We ran r2SCAN+rVV10 on H2O adsorbed on bare β-Ga2O3(010) (coverage 0.73 per nm², intact) (remark: the surface is metastable, as it has a lower form) and found that its shortest O-Ga bond length between adsorbate and surface is 1.94 Å, its shortest hydrogen bond (O-H···O), adsorbate H to acceptor is 1.37 Å and its largest O-H bond length change, adsorbed minus free molecule is 0.140 Å.